| Formula | Symmetry | Case | Method | Remark | Result |
|---|---|---|---|---|---|
| CuCo4Ta | F-43m | - | r2SCAN meta-GGA | - | net spin moment 0.92 μB/atom |
| AgNi2RhMg4 | R-3m | - | BLYP | - | near-Fermi-level density of states (DOS, window half-width ≈ 0.4 eV) 0.446 states/eV per atom |
| Mo2Ta | Fd-3m | - | HISS | - | computed energy gap 0.00 eV |
| In4AuAg | P-6m2 | (3+3) SL | DFT (PBEsol) | doubtful: the k-mesh, or the interpolation on it, may be too coarse | near-Fermi-level density of states (DOS, window half-width ≈ 0.4 eV) 0.308 states/eV per atom |